Computed values

We ran ωB97X-D3(BJ) on gaseous RuS3 (name: ruthenium trisulfide) and found that its vibrational zero-point energy is 0.139 eV.
We ran HSE06 on r2SCAN geometries on an O atom (bonded to 2 In and 2 Zn; 3.88 Å from the defect) at an O vacancy (charge 0; the missing O was bonded to 2 In and 2 Zn; nearest metals Zn at 2.1 Å, In at 2.3 Å, Zn at 2.3 Å, In at 2.5 Å and Zn at 2.9 Å) in a-InGaZnO (In:Ga:Zn = 5:1:6) (remark: such values missed their lab check; a learned potential made the glass; it may ionize in a larger cell) and found that its ¹⁷O quadrupole coupling constant (C_Q) is 3.05 MHz.
We ran r2SCAN on self-trapped holes (a peroxide at charge +2) in amorphous In-Zn oxide (In:Zn = 2:1) (on atoms within a few Å of an O site at the top of the valence band, originally bonded to Zn at 1.91 Å, Zn at 2.13 Å, In at 2.14 Å, In at 2.18 Å, Fermi level at the conduction band minimum, against the perfect film) (remark: a learned potential made the glass; not checked against measurements, and a related check on crystals missed; one site in one model; includes a lasting rearrangement of the glass) and found that its defect formation energy E^f[X^q] for q = +2 is 1.64 eV.
We ran rev-vdW-DF2 on substitutional Ni at the Al site 2.1 Å below the Al/Co-terminated CoAl(110) surface (remark: this method missed its lab check on pure metals; magnetic, but relaxed without spin) and found that its substitutional defect formation energy E_f (μ_Ni from ferromagnetic bulk Ni, μ_Al from bulk Al) is 1.67 eV and its seg. energy (ref. like site at depth 4.1 Å, negative favors this site) is -0.11 eV.
When an O atom (in C5H7O2; bonded to C, and to Ga of the surface; one of 2 alike) of reacted acetylacetone (enol) (split into C5H7O2 (on Ga) and H (on O)) on β-Ga2O3 (010) surface without adsorbates (θ = 0.73 nm⁻²) is calculated with r2SCAN on r2SCAN+rVV10 geometries (remark: the surface is metastable, as it has a lower form; other products may be lower), the ground-state Bader charge of O is -1.22 e, the net Bader charge of the core-ionized oxygen atom, core-hole charge included is -0.74 e, the change in adsorbate Bader electron population from the ground state to the core-hole state (overestimates electron transfer) is 0.21 and the range (max − min) of O 1s shifts over like atoms in the initial-state approximation is 0.25 eV.
When the band of the symmetric Si-N stretch of NH bonded to two Si (mixed with the rock of CH3 bonded to Si; symmetric Si-C stretch of CH3 bonded to Si; one mode per cell) at the reacting site after the step N-H* + SiMe2(NMe2)2 → N-SiMe2(NMe2)* + HNMe2 on NH2/NH-terminated β-Si3N4(0001) (6.0 NH2 nm⁻², 6.0 NH nm⁻²) (slab model with a cell area of 1.5 nm²) is calculated with r2SCAN+rVV10 (remark: such values missed their lab check in r2SCAN+rVV10; the product may have lower forms; less sure, as it couples to atoms that were held), the ν̃_harm is 703 cm⁻¹.
We ran ωB97M-V/C-PCM//B3LYP-D4 on the aqueous cleavage of the Si-O bond of Si(CH3)3-OSiH3 (a cluster model of a low-k organosilicate) by acetic acid (associative pathway, 3 additional explicit waters, etchant concentration 1 mol/L) (remark: this method missed its lab check; the change with temperature is unreliable) and found that its log10 of the per-bond transition state theory rate in s⁻¹ at 80 °C in 1 M etchant is -8.5.
When the reaction HCl(g) → Cl(surface) + 1/2 H2(g) on Cl-covered Ru(0001) at a coverage of 1.3 Cl atoms/nm², starting from the clean surface (in-plane supercell area: 0.76 nm2) is calculated with rev-vdW-DF2//r2SCAN+rVV10 (remark: r2SCAN+rVV10 missed its lab check), the mean differential reaction energy over the range from zero to this coverage is -1.69 eV.
When the gas-phase ion-pair formation e⁻ + SiCl2(SMe) → SiCl(SMe)⁺ + Cl⁻ + e⁻ is calculated with ωB97M-V//ωB97X-D3(BJ) (remark: not checked against measurements), the Eth (thermochemical, 0 K) is 7.93 eV.
When gas-phase fragmentation of the TiCl2Br2⁻ anion to Cl⁻ and neutral TiClBr2 is calculated with ωB97M-V//ωB97X-D3(BJ) (remark: not checked against measurements; unsure, as CCSD(T) disagrees), the 0 K dissociation energy is 3.23 eV.
We ran r2SCAN + a Boltzmann size-effect model on YAu2 in I4/mmm ((100) top surface, current in that plane and perpendicular to [010], single crystal with fully diffuse surfaces) (remark: not checked against measurements; its bulk resistivity comes from a calculation that missed its lab check) and found that its resistivity of a 5 nm wide square wire at 295 K is 30.6 μΩ cm, its resistivity of a 10 nm wide square wire at 295 K is 20.2 μΩ cm and its resistivity of a 20 nm wide square wire at 295 K is 14.6 μΩ cm.
When the gas-phase dissociative electron attachment e⁻ + SiF(NMe2) → Si(NMe2) + F⁻ is calculated with ωB97M-V//ωB97X-D3(BJ) (remark: not checked against measurements), the Eth (thermochemical, 0 K) is 3.07 eV.
When Ge-substituted perovskite SrTiO3 (1 Ge on Ti sites per 8 formula units) (SG R-3, σij = 0, pseudocubic a ≤ b ≤ c) is calculated with LDA (remark: not checked against measurements; functionals disagree on whether it's polar; its symmetry isn't settled; omits the quantum motion that keeps real SrTiO3 non-polar; includes local shifts around the defects), the polarization P from ionic displacements and formal charges is 0.0 μC cm⁻².
We ran PBE0-D3(BJ)//ωB97X-D3(BJ) on non-resonant production of the Pb⁺/Cl⁻ ion pair by electron impact on gaseous PbCl (remark: not checked against measurements) and found that its Eth (thermochemical, 0 K) is 6.81 eV.
We ran ωB97X-D3(BJ) on the gas-phase oxidative addition Ru(CH3)Cp(CO) + Si2H6 → Ru(SiH3)2(CH3)Cp(CO) and found that its atomic charge of Ru in the first reactant from Hirshfeld population analysis is 0.32 e, its silicon-silicon internuclear separation in the reacting bond of the second reactant is 2.33 Å, its Mayer bond order for the Si-Si bond of the second reactant that undergoes reaction is 0.95 and its Hirshfeld charge of the reacting Si atom in the second reactant is 0.2 e.
When scission of surface-bound SiClCH2CHCH2 into surface-bound CH2CHCH2 and SiCl on the Ni/Si termination of NiSi(111) is calculated with harmonic transition-state theory on r2SCAN+rVV10//rev-vdW-DF2 (remark: the same calculation in rev-vdW-DF2 missed its lab check on barriers), the log10 of the reverse rate coefficient in s⁻¹ per surface site at 300 °C, for unit coverages of the reacting species is -3.5.